Calculated properties

compound, space group, theory, remark, net magnetic moment μ [μB per atom]
ScSe2, "C2/m, monoclinic", r2SCAN, -, 0.00
ordered Ba1.5Ca0.5Be2CN4, "P4/nbm, tetragonal", r2SCAN, -, 0.00
W2Au, "Cmme, orthorhombic", r2SCAN, -, 0.00
KSbO3, R-3, PBE0, -, 0.00
Li2AgSb, "Cmcm, orthorhombic", r2SCANh, -, 0.00
W3Ir2ZnC, Fd-3m, PBEsol, -, 0.00
CrWO6, P-1, r2SCAN+U+rVV10, -, 0.00
Mg2Zn5O7, "Cc, monoclinic", HSE06, -, 0.00
Li5CoN3, "Imm2, orthorhombic", r2SCAN, -, 0.00
Th2CAs, "R-3m, rhombohedral", r2SCAN, -, 0.00
Hf12Re5Os4Ag5, "P4/m, tetragonal", r2SCAN, -, 0.00
Rb2PbTe2, "Ibam, orthorhombic", r2SCAN, -, 0.00
CsCuSe2, "Cmcm, orthorhombic", r2SCAN+rVV10, -, 0.00
CdPd2Te6, "R-3, rhombohedral", r2SCAN+rVV10, -, 0.00
Zn2InNbN4, "Pmn2_1, orthorhombic", r2SCAN+rVV10, -, 0.00
BaLaCuTiO6, P4/mmm, r2SCAN+U, -, 0.00
MnHf3Se7, "R-3, rhombohedral", r2SCAN+rVV10, -, 0.00
Ti2GeSeS4, P21/m, r2SCAN, -, 0.00
MgTa2F12, "R-3, rhombohedral", r2SCAN, -, 0.00
RbPbF3 (rubidium lead fluoride), "Pnma, orthorhombic", HSE06, -, 0.00
Ti2SiSe2, P-3m1, r2SCAN, -, 0.00
Bi16GeSi11O47(O2), "P1, triclinic", HSE06, -, 0.00
Zr3As, Cmcm, r2SCAN, -, 0.00
Dy3Ni6Al2, "Im-3m, cubic", r2SCAN, 4f moments left out, 0.00
W2Ir7Tl, "I4/mmm, tetragonal", r2SCAN, -, 0.00
Cr3Sn4Sb3O20, "Cmm2, orthorhombic", r2SCAN, -, 0.00
Hg3O2Cl2, "P2_1/c, monoclinic", r2SCAN+rVV10, -, 0.00
GdAg4Ir3(SO4)8, "C2/m, monoclinic", HSEsol, the magnetic order is undecided, 0.15
Lu16Zr15HO52(BO3), "Pm, monoclinic", r2SCAN, -, 0.00
Sr3Ca2As3, P63/mcm, r2SCAN+rVV10, the magnetic order is undecided, 0.12
Rb3Sc3Te2Se4, "P-3m1, trigonal", r2SCAN+rVV10, -, 0.00
Ti2CBi, "P6_3/mmc, hexagonal", r2SCAN+rVV10, -, 0.00